First-principles data

According to LDA on r2SCAN+rVV10 geometries, a polar o-phase (Pca21) Hf$_{0.5}$Zr$_{0.5}$O$_{2}$ (101) film with 8 layers of metal ions and vacuum on both sides (polarization along c, alternating Hf/Zr cation planes, biaxially strained by -3%, bare surfaces) (remark: not checked against measurements) has a bulk energy change from the unstrained monoclinic (P21/c) phase to the parent crystal at the slab's strain of 78.1 meV per cation.